Calculated properties

r²SCAN with HSE06 band edges gives interstitial Ru in wurtzite InN (space group P63mc) (remark: an unsure finite-size correction; a lower state may be missing; this method missed its lab check on levels) a ZPL for capture of a valence-band hole (initial charge state +2) of 0.44 eV, a d_FC (hole capture, initial charge state +2) of 0.43 eV, a mean phonon energy ħω for hole capture at q = +2 of 31 meV and a classical barrier ΔE_b for non-radiative hole capture in the +2 charge state of 0.00 eV. DD-RSH-CAM gives the point defect H_Ge in Ge-I (remark: an unsure finite-size correction; may be too deep; a charge may not be stable; this method missed its lab check on levels) a ZPL for capture of a valence-band hole (initial charge state -2) of 0.37 eV, a d_FC (hole capture, initial charge state -2) of 0.09 eV, a mean phonon energy ħω for hole capture at q = -2 of 27 meV, a lower-bound estimate of the Huang–Rhys parameter S for hole trapping in charge state -2 of 3.3, a classical barrier ΔE_b for non-radiative hole capture in the -2 charge state of 0.23 eV and a free-to-bound emission peak (radiative hole capture, initial q = -2) of 0.28 eV. DD-RSH-CAM predicts that C on N's site in Si2ON2 (space group Cmc21) (remark: this method missed its lab check on levels) has a 0–0 transition energy for electron capture starting from charge state 0 of 4.29 eV, a reorganization energy for electron capture by the q = 0 defect of 1.11 eV, a mean phonon energy ħω for electron capture at q = 0 of 102 meV, a HR factor S, lower limit (e⁻ capture, charge state 0) of 10.9, a classical barrier for electron capture by multiphonon emission at a center of charge 0 of 2.28 eV and a PL band maximum ħω_max for radiative capture of a CBM electron in charge state 0 of 3.18 eV. r²SCAN with HSE06 band edges + a polaron self-interaction correction gives Na on Al's site in wurtzite AlN (space group P63mc) a 0–0 transition energy for electron capture starting from charge state -1 of 3.34 eV, a reorganization energy for electron capture by the q = -1 defect of 0.70 eV, a mean phonon energy ħω for electron capture at q = -1 of 80 meV, a HR factor S, lower limit (e⁻ capture, charge state -1) of 8.8, a classical barrier for electron capture by multiphonon emission at a center of charge -1 of 2.46 eV and a luminescence band width at 300 K for capture of an electron by the defect with charge -1 of 0.58 eV. r²SCAN with HSE06 band edges gives the point defect Nb_Hf in HfO2 (space group Pca21, #29) (remark: this method missed its lab check on levels) a ZPL for capture of a valence-band hole (initial charge state 0) of 3.89 eV, a d_FC (hole capture, initial charge state 0) of 0.94 eV, a mean phonon energy ħω for hole capture at q = 0 of 73 meV, a lower-bound estimate of the Huang–Rhys parameter S for hole trapping in charge state 0 of 12.9, a classical barrier ΔE_b for non-radiative hole capture in the 0 charge state of 2.31 eV and an emission bandwidth at 300 K for hole capture by a center of charge 0 of 0.66 eV. HSE predicts that the point defect Mg_Y in YAl3N4 (space group Cm, #8) (an ordered alloy) (remark: a charge may not be stable; not checked against measurements) has a 0–0 transition energy for electron capture starting from charge state 0 of 2.77 eV, a reorganization energy for electron capture by the q = 0 defect of 0.84 eV, a mean phonon energy ħω for electron capture at q = 0 of 67 meV, a HR factor S, lower limit (e⁻ capture, charge state 0) of 12.6, a classical barrier for electron capture by multiphonon emission at a center of charge 0 of 1.12 eV and a PL band maximum ħω_max for radiative capture of a CBM electron in charge state 0 of 1.93 eV. r²SCAN with HSE06 band edges predicts that a vanadium-for-Ge substitution in GeSi3 (space group P-4m2, #115) (an ordered alloy) (remark: this method missed its lab check on levels) has a 0–0 transition energy for electron capture starting from charge state 0 of 0.71 eV, a reorganization energy for electron capture by the q = 0 defect of 0.06 eV and a luminescence band width at 300 K for capture of an electron by the defect with charge 0 of 0.13 eV. r²SCAN with HSE06 band edges gives P on Si's site in alpha-quartz SiO2 (space group P3221) (remark: this method missed its lab check on levels) a ZPL for capture of a valence-band hole (initial charge state -1) of 5.49 eV, a d_FC (hole capture, initial charge state -1) of 3.11 eV and an emission bandwidth at 300 K for hole capture by a center of charge -1 of 1.08 eV. r²SCAN+rVV10 with HSE06 band edges gives the point defect P_S in 1T-HfS2 (space group P-3m1, #164) (remark: this method missed its lab check on levels) a 0–0 transition energy for electron capture starting from charge state 0 of 1.27 eV. DD-RSH-CAM gives the point defect Rh_Ti in anatase TiO2 (space group I41/amd, #141) a ZPL for capture of a valence-band hole (initial charge state -1) of 2.39 eV, a d_FC (hole capture, initial charge state -1) of 0.91 eV, a mean phonon energy ħω for hole capture at q = -1 of 78 meV, a lower-bound estimate of the Huang–Rhys parameter S for hole trapping in charge state -1 of 11.7, a classical barrier ΔE_b for non-radiative hole capture in the -1 charge state of 0.60 eV and a free-to-bound emission peak (radiative hole capture, initial q = -1) of 1.48 eV. HSE predicts that Pb on Ta's site in B-Ta2O5 (space group C2/c) (remark: not checked against measurements) has a 0–0 transition energy for electron capture starting from charge state 0 of 3.81 eV, a reorganization energy for electron capture by the q = 0 defect of 1.50 eV, a mean phonon energy ħω for electron capture at q = 0 of 49 meV, a HR factor S, lower limit (e⁻ capture, charge state 0) of 30.8, a classical barrier for electron capture by multiphonon emission at a center of charge 0 of 0.89 eV and a PL band maximum ħω_max for radiative capture of a CBM electron in charge state 0 of 2.31 eV. HSE predicts that Ti on B's site in zinc-blende BP (space group F-43m) (remark: this method missed its lab check on levels) has a ZPL for capture of a valence-band hole (initial charge state 0) of 1.18 eV, a d_FC (hole capture, initial charge state 0) of 0.22 eV, a mean phonon energy ħω for hole capture at q = 0 of 41 meV, a lower-bound estimate of the Huang–Rhys parameter S for hole trapping in charge state 0 of 5.4, a classical barrier ΔE_b for non-radiative hole capture in the 0 charge state of 1.02 eV and a free-to-bound emission peak (radiative hole capture, initial q = 0) of 0.96 eV. r²SCAN with HSE06 band edges gives B on N's site in wurtzite GaN (space group P63mc) a ZPL for capture of a valence-band hole (initial charge state -1) of 1.79 eV, a d_FC (hole capture, initial charge state -1) of 0.51 eV, a mean phonon energy ħω for hole capture at q = -1 of 49 meV, a lower-bound estimate of the Huang–Rhys parameter S for hole trapping in charge state -1 of 10.2, a classical barrier ΔE_b for non-radiative hole capture in the -1 charge state of 0.81 eV and an emission bandwidth at 300 K for hole capture by a center of charge -1 of 0.43 eV. DD-RSH-CAM predicts that the point defect H_i in alpha-AlF3 (space group R-3c, #167) (remark: this method missed its lab check on levels) has a ZPL for capture of a valence-band hole (initial charge state 0) of 9.88 eV, a d_FC (hole capture, initial charge state 0) of 5.95 eV, a free-to-bound emission peak (radiative hole capture, initial q = 0) of 3.93 eV and an emission bandwidth at 300 K for hole capture by a center of charge 0 of 1.37 eV. DD-RSH-CAM gives interstitial Ar in 4H-SiC (space group P63mc) (remark: the carriers may be the host's own; a lower state may be missing; a charge may not be stable; this method missed its lab check on levels) a ZPL for capture of a valence-band hole (initial charge state 0) of 1.72 eV, a d_FC (hole capture, initial charge state 0) of 0.65 eV, a mean phonon energy ħω for hole capture at q = 0 of 87 meV, a lower-bound estimate of the Huang–Rhys parameter S for hole trapping in charge state 0 of 7.5, a classical barrier ΔE_b for non-radiative hole capture in the 0 charge state of 0.45 eV and a free-to-bound emission peak (radiative hole capture, initial q = 0) of 1.08 eV. r²SCAN+rVV10 with HSE06 band edges predicts that Ti on B's site in h-BN (space group P63/mmc) (remark: this method missed its lab check on levels) has a ZPL for capture of a valence-band hole (initial charge state 0) of 3.27 eV, a d_FC (hole capture, initial charge state 0) of 0.56 eV, a mean phonon energy ħω for hole capture at q = 0 of 110 meV, a lower-bound estimate of the Huang–Rhys parameter S for hole trapping in charge state 0 of 5.1, a classical barrier ΔE_b for non-radiative hole capture in the 0 charge state of 3.27 eV and an emission bandwidth at 300 K for hole capture by a center of charge 0 of 0.59 eV. HSE predicts that the point defect Y_Pb in macedonite (PbTiO3) (remark: this method missed its lab check on levels) has a ZPL for capture of a valence-band hole (initial charge state 0) of 2.84 eV, a d_FC (hole capture, initial charge state 0) of 0.86 eV, a mean phonon energy ħω for hole capture at q = 0 of 79 meV, a lower-bound estimate of the Huang–Rhys parameter S for hole trapping in charge state 0 of 10.9, a classical barrier ΔE_b for non-radiative hole capture in the 0 charge state of 1.13 eV and a free-to-bound emission peak (radiative hole capture, initial q = 0) of 1.97 eV. HSE gives the point defect Re_Ga in zinc-blende GaAs (space group F-43m, #216) a 0–0 transition energy for electron capture starting from charge state +1 of 1.11 eV, a reorganization energy for electron capture by the q = +1 defect of 0.08 eV, a PL band maximum ħω_max for radiative capture of a CBM electron in charge state +1 of 1.03 eV and a luminescence band width at 300 K for capture of an electron by the defect with charge +1 of 0.15 eV. HSE gives the point defect O_i in hexagonal CdSe (remark: a lower state may be missing; this method missed its lab check on levels) a 0–0 transition energy for electron capture starting from charge state +1 of 1.32 eV, a reorganization energy for electron capture by the q = +1 defect of 0.59 eV, a mean phonon energy ħω for electron capture at q = +1 of 47 meV, a classical barrier for electron capture by multiphonon emission at a center of charge +1 of 0.23 eV, a PL band maximum ħω_max for radiative capture of a CBM electron in charge state +1 of 0.73 eV and a luminescence band width at 300 K for capture of an electron by the defect with charge +1 of 0.46 eV. r²SCAN with HSE06 band edges + a polaron self-interaction correction gives the point defect Mg_Hf in HfZrO4 (space group Cmmm, #65) a 0–0 transition energy for electron capture starting from charge state -1 of 4.35 eV, a reorganization energy for electron capture by the q = -1 defect of 1.47 eV, a mean phonon energy ħω for electron capture at q = -1 of 51 meV, a HR factor S, lower limit (e⁻ capture, charge state -1) of 29.1, a classical barrier for electron capture by multiphonon emission at a center of charge -1 of 1.41 eV and a luminescence band width at 300 K for capture of an electron by the defect with charge -1 of 0.74 eV. DD-RSH-CAM predicts that the point defect H_i in tetragonal BaTiO3 (space group P4mm, #99) (remark: the perfect host is probably unstable at 0 K; a lower state may be missing; this method missed its lab check on levels) has a ZPL for capture of a valence-band hole (initial charge state 0) of 3.65 eV, a d_FC (hole capture, initial charge state 0) of 0.92 eV, a mean phonon energy ħω for hole capture at q = 0 of 86 meV, a lower-bound estimate of the Huang–Rhys parameter S for hole trapping in charge state 0 of 10.7, a classical barrier ΔE_b for non-radiative hole capture in the 0 charge state of 2.04 eV and a free-to-bound emission peak (radiative hole capture, initial q = 0) of 2.74 eV. DD-RSH-CAM gives Ba on Si's site in α-Si3N4 (space group P31c) (on the 6c site with 4 N neighbours at a mean 1.74 Å) (remark: a charge may not be stable) a 0–0 transition energy for electron capture starting from charge state -1 of 3.65 eV, a reorganization energy for electron capture by the q = -1 defect of 0.96 eV, a mean phonon energy ħω for electron capture at q = -1 of 92 meV, a HR factor S, lower limit (e⁻ capture, charge state -1) of 10.5, a classical barrier for electron capture by multiphonon emission at a center of charge -1 of 1.88 eV and a PL band maximum ħω_max for radiative capture of a CBM electron in charge state -1 of 2.69 eV. HSE predicts that the point defect Rh_Zr in ferroelectric orthorhombic ZrO2 has a ZPL for capture of a valence-band hole (initial charge state -2) of 3.57 eV, a d_FC (hole capture, initial charge state -2) of 1.47 eV, a mean phonon energy ħω for hole capture at q = -2 of 51 meV, a lower-bound estimate of the Huang–Rhys parameter S for hole trapping in charge state -2 of 28.7, a classical barrier ΔE_b for non-radiative hole capture in the -2 charge state of 0.75 eV and a free-to-bound emission peak (radiative hole capture, initial q = -2) of 2.10 eV. HSE gives the point defect Fe_i in cuprite Cu2O (remark: a lower state may be missing; the guest may have taken a host atom's site; this method missed its lab check on levels) a 0–0 transition energy for electron capture starting from charge state +2 of 1.50 eV, a reorganization energy for electron capture by the q = +2 defect of 0.18 eV, a mean phonon energy ħω for electron capture at q = +2 of 38 meV, a classical barrier for electron capture by multiphonon emission at a center of charge +2 of 2.40 eV, a PL band maximum ħω_max for radiative capture of a CBM electron in charge state +2 of 1.32 eV and a luminescence band width at 300 K for capture of an electron by the defect with charge +2 of 0.25 eV.